DFT results

Task: estimate the DFT-PBEsol result for CdPdO2 in Pmna.
Answer: volume per atom 14 Å³/atom